compound  symmetry  case  functional  E<sub>strain</sub> [meV atom⁻¹]  uniaxial stress σ (positive in tension) [GPa]
Mg2C  Fm-3m  -2% uniaxial strain along [111]  PBEsol+D3(BJ)  2.831  -3.526